Simulation summary

| Crystal | Space group | System | Functional | Remark | net magnetization [μ_B/atom] |
|---|---|---|---|---|---|
| Y3MnAl3Si2(10-10) slab | P-62m | 17.7 Å thick film | r2SCAN | not the ground state | 0.30 |
| TiMo2CrC4 | Pmm2 | - | PBEsol | - | 0.06 |
| CdMn2Br6 | C2/m | two-dimensional (2D) nanosheet, thickness of 2 layers | HSE06 | - | 1.11 |
| MnNi3Zn2 | P-3m1 | (10-10) surface, 10.4 Å film | HSE06 | - | 0.97 |